First-principles data

Si dangling-bond defect of the Si_2O≡Si type near the interface of HfO2 on Si(001), 0.4 Å into the Si from interface 1, the upper (001) face of Si against HfO2, total charge 0, reaction: Si-H + H′2 → Si-H′ + HH′ by HISS (remark: one path at one site in one model; the products have a lower arrangement; the same calculation in HSE06 missed its lab check) → energy of the final state relative to the neutral passivated site alone and H2 in the gas 0.38 eV
Si dangling bond back-bonded to three C atoms near the SiO2/4H-SiC(11-20) interface, 0.8 Å into the 4H-SiC from interface 1, total charge 0, reaction: Si-H + H′2 → Si-H′ + HH′ by r2SCAN (remark: one path at one site in one model; an end point may not be fully relaxed; the path dips below its end; the products have a lower arrangement; the same calculation in HSE06 missed its lab check) → energy of the final state relative to the neutral passivated site alone and H2 in the gas 0.16 eV